Computed values

At the r²SCAN level, interstitial H in rhombohedral BaTiO3 (space group R3m) shows a distance from the H atom to its nearest neighbour, O (charge +1) of 0.97 Å.